1. rock salt SnTe(001) surface, film thickness 15.7 Å: PET-MAD-S 1.6 (machine-learned potential) surface energy 0.22 J m-2
2. Na2LiRh3O6 (C2/m), (010) surface, 14.1 Å film: r²SCAN+D3(BJ)-ATM surface energy 2.22 J m-2
3. FePd(11-20) surface (R-3m, rhombohedral), film thickness 5.4 Å: DFT (PBEsol) (remark: doubtful: it includes the strain energy of another functional's geometry) surface energy 2.17 J m-2
4. WGeSi(100) surface (I4mm, tetragonal), film thickness 6.6 Å: DFT (LDA) (remark: doubtful: it includes the strain energy of another functional's geometry) surface energy 2.74 J m-2
5. RuNiSi2 (Pmn21), (100) surface, 4.5 Å film: r²SCAN+rVV10 (remark: doubtful: it includes the strain energy of another functional's geometry) surface energy 2.45 J m-2
6. t-HfO2(100) surface, film thickness 12.4 Å: MACE-MPA-0 (machine-learned potential) surface energy 1.24 J m-2
7. ZrTiO4(100) surface (C2/m, monoclinic), film thickness 12.1 Å: DFT (PBEsol) surface energy 0.83 J m-2
8. PdTe2 (P-3m1), (11-20) surface, 4.0 Å film: PET-MAD-S 1.6 (machine-learned potential) surface energy 0.46 J m-2
9. Cu2Sb-type MnAlGe(001) surface, film thickness 5.8 Å: DFT (LDA) (remark: doubtful: it includes the strain energy of another functional's geometry) surface energy 1.60 J m-2
10. ZrTaC2(11-20) surface (R-3m, rhombohedral), film thickness 9.6 Å: DFT (LDA) (remark: doubtful: it includes the strain energy of another functional's geometry) surface energy 3.87 J m-2
11. ZrNiSi2(100) surface (Pmn21, orthorhombic), film thickness 5.8 Å: DFT (LDA) (remark: doubtful: it includes the strain energy of another functional's geometry) surface energy 1.88 J m-2
12. gamma-TiAl (P4/mmm), (110) surface, 6.0 Å film: PET-MAD-S 1.6 (machine-learned potential) surface energy 1.93 J m-2